1. surface reaction CH3NH2_ads → CH3_ads + NH2_ads over Ru(0001): rev-vdW-DF2 transition-state C–N bond length for the bond being broken 1.94 Å, magnitude of the imaginary frequency at the transition state in the rigid-slab approximation 667 1/cm, Bader charge on the adsorbate in the transition state (net) -0.07 e, ZPE correction to the forward barrier -0.15 eV
2. surface reaction CH3N_ads → CH3_ads + N_ads on C54-type TiSi2(131) terminated by both Si and Ti atoms (axis convention a < b < c): rev-vdW-DF2 transition-state C–N bond length for the bond being broken 2.06 Å, magnitude of the imaginary frequency at the transition state in the rigid-slab approximation 497 1/cm, Bader charge on the adsorbate in the transition state (net) -1.64 e, ZPE correction to the forward barrier -0.14 eV
3. CH3N* dissociation into CH3* and N* on the N-terminated ε-TaN(10-11) surface: rev-vdW-DF2 transition-state C–N bond length for the bond being broken 2.02 Å, magnitude of the imaginary frequency at the transition state in the rigid-slab approximation 580 1/cm, Bader charge on the adsorbate in the transition state (net) -1.27 e, ZPE correction to the forward barrier -0.12 eV
4. CNH2(ads) → NH2(ads) + C(ads) on θ-CuAl2(001) with Al termination: rev-vdW-DF2 transition-state C–N bond length for the bond being broken 2.22 Å, magnitude of the imaginary frequency at the transition state in the rigid-slab approximation 256 1/cm, Bader charge on the adsorbate in the transition state (net) -2.50 e, ZPE correction to the forward barrier -0.10 eV